Simulation summary

ωB97M-V//ωB97X-D3(BJ) gives the gas-phase protolysis RhCp(CO)2 + HCl → RhCl(CO)2 + CpH (remark: this method missed its lab check on transition metals' reaction enthalpies) an enthalpy change from reactants to products at 298 K of 98.1 kJ/mol, a free enthalpy of reaction ΔrG at 100 °C and 1 bar of 84.7 kJ/mol, a free enthalpy of reaction ΔrG at 200 °C and 1 bar of 81.1 kJ/mol, a free enthalpy of reaction ΔrG at 300 °C and 1 bar of 77.6 kJ/mol and a free enthalpy of reaction ΔrG at 400 °C and 1 bar of 74.3 kJ/mol.

PW6B95-D3(BJ)//ωB97X-D3(BJ) gives the gas-phase reaction HfCpCl3 + SiF(OSiH3)3 → HfCl3F + Si(OSiH3)3(cyclo[CHCHCHCHCH]) (second reactant: a molecular model of a fluoride; surface modeled: silica) (remark: not checked against measurements) an enthalpy change from reactants to products at 298 K of 124.0 kJ/mol.

r²SCAN+rVV10//PBE0-D3(BJ) gives the gas-phase reaction Al(C2H5)2(dmap) → Al(CH3NCH2CH(CH3)O)(C2H5)2 + CH3 (dmap: 1-dimethylamino-2-propoxide) (remark: not checked against measurements) a molar enthalpy of reaction at 298 K of 277.9 kJ/mol.

PW6B95-D3(BJ)//ωB97X-D3(BJ) predicts that the gas-phase abstraction Pt(acac)2 + H → Pt(CH3C(O)CHC(CH2)O)(acac) + H2 (acac: acetylacetonate) (remark: the same calculation in ωB97M-V missed its lab check on transition metals' reaction enthalpies) has an enthalpy change from reactants to products at 298 K of -44.4 kJ/mol.

r²SCAN-D4//ωB97X-D3(BJ) predicts that the reaction of GaF₃ with HCl to form GaClF₂ and HF in the gas phase has an enthalpy change from reactants to products at 298 K of -31.4 kJ/mol.

PW6B95-D3(BJ)//ωB97X-D3(BJ) predicts that the gas-phase reaction Hf(CH3)2Cp2 + Si(NH2)4 → Hf(NHSi(NH2)3)(CH3)2Cp + CpH (second reactant: a molecular model of an amino group; surface modeled: silicon nitride) (remark: not checked against measurements; the new group bends back onto the metal, which a surface may not allow) has an enthalpy change from reactants to products at 298 K of 46.0 kJ/mol.

ωB97M(2)//PBE0-D3(BJ) gives the gas-phase reaction As(NMe2)3 + HF → AsF(NMe2)2 + HNMe2 (remark: not checked against measurements) a reaction enthalpy change, ΔH_rxn (298 K) of -49.2 kJ/mol.

r²SCAN-D4//PBE0-D3(BJ) gives the gas-phase reaction Ta(N(CH3)2)5 → Ta(N(CH3)2)4 + N(CH3)2 (remark: not checked against measurements) a molar enthalpy of reaction at 298 K of 273.4 kJ/mol.

r²SCAN-D4//PBE0-D3(BJ) predicts that the gas-phase reaction ZnMe(NHiPr) → ZnMe(NH2) + propene (remark: not checked against measurements) has a reaction enthalpy change, ΔH_rxn (298 K) of 66.0 kJ/mol.

r²SCAN-D4//PBE0-D3(BJ) gives the gas-phase reaction WBr6 + SiH4 → WHBr5 + SiH3Br (remark: not checked against measurements) a reaction enthalpy change, ΔH_rxn (298 K) of 0.1 kJ/mol.

r²SCAN-D4//PBE0-D3(BJ) gives the gas-phase reaction Ru(EtCp)2 + H2O → Ru(EtCp)(OH) + EtCpH (remark: not checked against measurements) a reaction enthalpy change, ΔH_rxn (298 K) of 250.9 kJ/mol.

ωB97M-V//ωB97X-D3(BJ) predicts that the gas-phase reaction Si(CH3)3(OCH3) + SiF(OH)(OSiH3)2 → Si(CH3)3(OSiF(OSiH3)2) + CH3OH (second reactant: a molecular model of a silanol beside a fluoride; surface modeled: silica) (remark: not checked against measurements) has an enthalpy change from reactants to products at 298 K of -24.7 kJ/mol, a free enthalpy of reaction ΔrG at 100 °C and 1 bar of -11.7 kJ/mol, a free enthalpy of reaction ΔrG at 200 °C and 1 bar of -7.9 kJ/mol, a free enthalpy of reaction ΔrG at 300 °C and 1 bar of -4.1 kJ/mol and a free enthalpy of reaction ΔrG at 400 °C and 1 bar of -0.1 kJ/mol.

ωB97M-V//ωB97X-D3(BJ) (ωB97X-V for some structures) gives the gas-phase ligand exchange Ru(Me-amd)2(CO)2 + Al(CH3)3 → Ru(Me-amd)(CH3)(CO)2 + Al(Me-amd)(CH3)2 (Me-amd: N,N'-dimethylacetamidinate) (remark: not checked against measurements) an enthalpy change from reactants to products at 298 K of -62.1 kJ/mol, a free enthalpy of reaction ΔrG at 100 °C and 1 bar of -65.6 kJ/mol, a free enthalpy of reaction ΔrG at 200 °C and 1 bar of -67.9 kJ/mol, a free enthalpy of reaction ΔrG at 300 °C and 1 bar of -70.3 kJ/mol and a free enthalpy of reaction ΔrG at 400 °C and 1 bar of -72.9 kJ/mol.

r²SCAN-D4//ωB97X-D3(BJ) gives the bimolecular gas-phase exchange RuF₅ + AlCl₃ → RuClF₄ + AlCl₂F (remark: not checked against measurements) an enthalpy change from reactants to products at 298 K of -81.7 kJ/mol.

PBE0-D3(BJ) gives the gas-phase reaction HfBr3 → HfBr2 + Br (remark: not checked against measurements) a molar enthalpy of reaction at 298 K of 440.0 kJ/mol and an entropy change on reaction at a temperature of 298 K and a pressure of 1 bar of 121 J/(mol K).

r²SCAN-D4//PBE0-D3(BJ) gives the gas-phase reaction Ni(Me-amd)2 → NiH(Me-amd) + CH3NC(CH3)NCH2 (Me-amd: N,N'-dimethylacetamidinate) (remark: not checked against measurements; a ground state's spin is unsure) a molar enthalpy of reaction at 298 K of 284.0 kJ/mol.

ωB97M-V//PBE0-D3(BJ) gives the gas-phase reaction Hf(nBu)Cl3 → HfHCl3 + C4H8 (C4H8: 1-butene) (remark: not checked against measurements) a reaction enthalpy change, ΔH_rxn (298 K) of 128.0 kJ/mol, a G(products) − G(reactants) at 298 K and 1 bar of 80 kJ/mol, a G(products) − G(reactants) at 500 K and 1 bar of 44 kJ/mol and a G(products) − G(reactants) at 700 K and 1 bar of 8 kJ/mol.

r²SCAN-D4//PBE0-D3(BJ) gives the gas-phase reaction AlCl2(NEt2) → AlHCl2 + EtN=CHMe (remark: not checked against measurements) a reaction enthalpy change, ΔH_rxn (298 K) of 163.4 kJ/mol.

r²SCAN-D4//ωB97X-D3(BJ) (ωB97X-V for some structures) predicts that the gas-phase oxidative addition MoCp(CO)(NO) + SiH4 → MoH(SiH3)Cp(CO)(NO) (remark: the same calculation in ωB97M-V missed its lab check on transition metals' reaction enthalpies; the bond is only partly broken in the product) has an enthalpy change from reactants to products at 298 K of -151.4 kJ/mol.

optB88-vdW//PBE0-D3(BJ) gives the gas-phase reaction HN(CH3)2 → CH3NCH2 + H2 (remark: not checked against measurements) a molar enthalpy of reaction at 298 K of 82.4 kJ/mol.

ωB97M-V//PBE0-D3(BJ) gives the gas-phase reaction GaH2(hmds) → GaH + SiMe3(NHSiMe3) (hmds: bis(trimethylsilyl)amido) (remark: not checked against measurements) a reaction enthalpy change, ΔH_rxn (298 K) of 107.2 kJ/mol, a G(products) − G(reactants) at 298 K and 1 bar of 63 kJ/mol, a G(products) − G(reactants) at 500 K and 1 bar of 33 kJ/mol and a G(products) − G(reactants) at 700 K and 1 bar of 3 kJ/mol.

r²SCAN+rVV10//PBE0-D3(BJ) predicts that the gas-phase reaction Rh(C2H4)2(acac) → Rh(C2H4)2 + acac (acac: acetylacetonate) (remark: not checked against measurements) has a molar enthalpy of reaction at 298 K of 378.9 kJ/mol.

ωB97M-V//PBE0-D3(BJ) gives the gas-phase reaction AsH2(tBu) → AsH + isobutane (remark: not checked against measurements) a reaction enthalpy change, ΔH_rxn (298 K) of 123.2 kJ/mol, a G(products) − G(reactants) at 298 K and 1 bar of 80 kJ/mol, a G(products) − G(reactants) at 500 K and 1 bar of 50 kJ/mol and a G(products) − G(reactants) at 700 K and 1 bar of 22 kJ/mol.

CCSD(T)//PBE0-D3(BJ) gives the gas-phase reaction HCN → CN + H (remark: a large T1 diagnostic) a molar enthalpy of reaction at 298 K of 526.6 kJ/mol.